When a single H substituting for one O in amorphous In–Ta oxide of composition In:Ta = 5:1 (H bound to In/Ta at 1.86/2.07 Å, q = 0, no O closer to H than the one at 2.48 Å) is calculated with r2SCAN (remark: a learned potential made the glass), the Bader atomic charge of H is -0.51 e.
We ran r2SCAN on one H substituting for O in amorphous In-Ga-Mg oxide (In:Ga:Mg = 1:1:1) (total charge 0, r(H–In)₁ = 1.92 Å, r(H–In)₂ = 2.05 Å, r(H···O) = 2.53 Å to the nearest O) (remark: a learned potential made the glass) and found that its Bader atomic charge of H is -0.46 e.
When (01$\bar{1}$2) cleavage through a layer of interstitial H in Al$_2$O$_3$ (alumina) (No. 167) (corundum-type structure, 2.05 H per nm² or 1 per 2 primitive cells of the plane, neutral cell, cut between atomic planes 1.35 Å apart, with O outermost on both sides, with H on the relaxed surface after cleaving) is calculated with r2SCAN, the q$_{Bader}$(H) is 0.59 e, the shortest H-O interatomic distance is 0.983 Å, the signed perpendicular distance Δz of H above the outermost atom of the host is 0.63 Å and the H site moment, m(H) is 0.01 μB.